Calculated properties

Task: estimate the rev-vdW-DF2 result for the band of the antisymmetric Hf-O stretch of OH bonded to Hf (one mode per cell) at the reacting site before the step Hf-O-H* + Hf(NMe2)4 → Hf-O-Hf(NMe2)3* + HNMe2 (earlier: HfCl4 binds at O-H and loses Cl as HCl, then H2O replaces the grafted group's Cl with OH, releasing HCl (three times)) on Q³ α-cristobalite SiO₂(101) surface (4.9 SiOH nm⁻²) (cell area 1.6 nm²).
Answer: mean length of the stretching bonds 2.038 Å